{"formula": "Sn5Ge3O8", "sg": "No. 99", "case": "biaxially strained by +0.75% in the (001) plane", "xc": "DFT-LDA", "remark": "doubtful: the gap is so narrow that the bands may be inverted", "hole mass (harmonic mean over directions) [m_e]": 2.082}
{"formula": "Rb2MnBr4", "sg": "No. 69", "case": "uniaxially strained by +1% along [001]", "xc": "r2SCAN meta-GGA", "hole mass (harmonic mean over directions) [m_e]": 1.746, "largest spin moment on one atom [μB]": 4.467, "energy relative to the unstrained cell [meV/atom]": 0.390, "uniaxial stress, positive in tension [GPa]": 0.302}
{"formula": "PbTe", "sg": "P63mc", "case": "on the lattice of HgTe", "xc": "r2SCAN meta-GGA", "hole mass (harmonic mean over directions) [m_e]": 0.327, "measured": "unstrained PbTe (halite, Fm-3m): hole mass 0.14 m_e (density-of-states)"}
{"formula": "KHgN3O6", "sg": "No. 146", "xc": "DFT (PBEsol)", "hole mass (harmonic mean over directions) [m_e]": 1.427, "shear modulus (Hill average) [GPa]": 6.22, "Young's modulus (Hill average) [GPa]": 17.06, "elastic constant C11 [GPa]": 36.38, "elastic constant C12 [GPa]": 22.75}
{"formula": "PbMgLa2O5", "sg": "No. 71", "xc": "rSCAN", "hole mass (harmonic mean over directions) [m_e]": 0.924}
{"formula": "Mn4Si7", "sg": "P-4c2", "xc": "HSE06 hybrid DFT", "remark": "doubtful", "hole mass (harmonic mean over directions) [m_e]": 1.819}
{"formula": "WMo3S6Se2", "sg": "No. 44", "xc": "GFN1-xTB (tight binding)", "remark": "doubtful: it relaxed to a cell whose proportions differ from the given one's by over 8%", "hole mass (harmonic mean over directions) [m_e]": 1.223, "shear modulus (Hill average) [GPa]": 28.26, "Young's modulus (Hill average) [GPa]": 72.09, "Poisson's ratio (Hill average)": 0.276}
{"formula": "C14H14Cl2N2OZn", "sg": "No. 2", "case": "at p = 1 GPa", "xc": "rVV10", "remark": "doubtful: the cell isn't fully relaxed", "hole mass (harmonic mean over directions) [m_e]": 1.838}
{"formula": "LiZrIrSi", "sg": "No. 216", "xc": "r2SCAN meta-GGA", "hole mass (harmonic mean over directions) [m_e]": 0.652}
{"formula": "BaAl4Se7", "sg": "No. 15", "xc": "DFT (PBEsol)", "remark": "doubtful", "hole mass (harmonic mean over directions) [m_e]": 0.844}
{"formula": "alpha-UH2O4", "case": "biaxially strained by +3% in the (100) plane", "xc": "TASK", "remark": "doubtful", "hole mass (harmonic mean over directions) [m_e]": 2.076}
{"formula": "LiLuNiPb", "sg": "No. 216", "case": "+1.5% biaxial (001) strain at constant perpendicular cell length", "xc": "DFT (PBEsol)", "remark": "doubtful: the gap is so narrow that the bands may be inverted", "hole mass (harmonic mean over directions) [m_e]": 0.229}
{"formula": "C10H8N2S2", "sg": "No. 14", "case": "at p = 1 GPa", "xc": "r2SCAN+D3(BJ)", "hole mass (harmonic mean over directions) [m_e]": 1.147}
{"formula": "C9H7As3", "sg": "No. 2", "xc": "rVV10", "hole mass (harmonic mean over directions) [m_e]": 1.492}
{"formula": "PbMg7S6Se2", "sg": "No. 156", "case": "in the CdMg7S6Se2 lattice", "xc": "r2SCAN meta-GGA", "hole mass (harmonic mean over directions) [m_e]": 3.533}
{"formula": "YbFCl", "sg": "No. 129", "xc": "r2SCAN meta-GGA", "remark": "doubtful", "hole mass (harmonic mean over directions) [m_e]": 2.318}
{"formula": "SnCd2HgS4", "sg": "No. 121", "xc": "DFT (PBEsol)", "hole mass (harmonic mean over directions) [m_e]": 1.006, "median energy of the optical transitions [eV]": 4.168}
{"formula": "C6H14O5", "sg": "No. 5", "case": "at p = 4.5 GPa", "xc": "mBEEF", "hole mass (harmonic mean over directions) [m_e]": 1.979}
{"formula": "Mg3Zn2S2Te3", "sg": "No. 44", "xc": "DFT (PBEsol)", "remark": "doubtful", "hole mass (harmonic mean over directions) [m_e]": 0.404}
{"formula": "LaSH", "sg": "No. 187", "case": "at p = 9 GPa", "xc": "PBEsol+D3(BJ)", "hole mass (harmonic mean over directions) [m_e]": 0.369}
{"formula": "SrCa2In2As4", "sg": "No. 2", "case": "P-1 configuration", "xc": "r2SCAN meta-GGA", "remark": "doubtful", "hole mass (harmonic mean over directions) [m_e]": 0.271}
{"formula": "Na2AgRhCl6", "sg": "Fm-3m", "xc": "SCAN", "hole mass (harmonic mean over directions) [m_e]": 2.298}
{"formula": "C7H6ClNO2", "sg": "No. 2", "case": "at p = 6 GPa", "xc": "r2SCAN+D3(BJ)", "remark": "doubtful: the cell isn't fully relaxed", "hole mass (harmonic mean over directions) [m_e]": 3.340}
{"formula": "C4H6N2S3", "sg": "No. 14", "xc": "mBEEF", "remark": "doubtful", "hole mass (harmonic mean over directions) [m_e]": 5.253}